Computed values

## bare NiAl(110), surface Al atom (bonded to 6 Ni and 3 Al, and to O and C of the adsorbate; 0.1 Å above the adsorbate-free surface's top heavy atom; one of 2 alike) beside intact adsorbed Mo(CO)6, coverage 1.08 per nm²
r2SCAN+rVV10 results
remark: at best metastable, as a reacted form is lower
shortest Al–Ni bond length: 2.40 Å
longest Al–Ni bond length: 2.59 Å
minimum Al–Al bond length: 2.80 Å
largest bonded Al–Al distance: 2.99 Å
length of the Al-O bond to the adsorbed species: 1.98 Å
length of the Al-C bond to the adsorbed species: 2.31 Å